1. wurtzite ZnSe, at a pressure of 3 GPa: GGA-PBEsol elastic constant C33 140.2 GPa, elastic constant C44 22.64 GPa, Poisson's ratio (Hill average) 0.343, longitudinal speed of sound in a polycrystal 4.536 km/s, transverse speed of sound in a polycrystal 2.218 km/s, elastic Debye temperature 266.7 K; vs experimental value: ZnSe (F-43m) at ambient pressure: longitudinal speed of sound = 4.27 km/s (298 K), transverse speed of sound = 2.46 km/s; ZnSe (zinc blende, F-43m) at ambient pressure: Poisson's ratio = 0.28; ZnSe (zincblende, F-43m) at ambient pressure: Debye temperature = 271 K (calorimetric, low-temperature limit)
2. CsPdO6Cl [P312]: GGA-PBEsol elastic constant C33 71.18 GPa, elastic constant C44 11.99 GPa, Poisson's ratio (Hill average) 0.309, longitudinal speed of sound in a polycrystal 4.649 km/s, transverse speed of sound in a polycrystal 2.443 km/s, elastic Debye temperature 328.3 K